Simulation summary

| compound | system | method | remark | result |
|---|---|---|---|---|
| NH adsorbed on bare α-Al2O3(0001) | coverage 0.73 per nm², intact | r2SCAN+rVV10 | - | shortest bond from adsorbate N to surface Al 1.86 Å; shortest bond from adsorbate N to surface O 1.57 Å; shortest hydrogen bond (N-H···O, from the adsorbate's H to the acceptor) 2.29 Å; largest change in N-H bond length on adsorption -0.017 Å |
| SiH(NMe2)3 adsorbed on bare NiAl(110) | molecular adsorption, coverage 1.08 nm⁻² | r2SCAN+rVV10 | at best metastable, as a reacted form is lower in r2SCAN+rVV10 | shortest bond from adsorbate N to surface Al 2.28 Å; largest change in Si-N bond length on adsorption 0.068 Å; largest change in C-N bond length on adsorption 0.040 Å; largest change in Si-H bond length on adsorption -0.023 Å |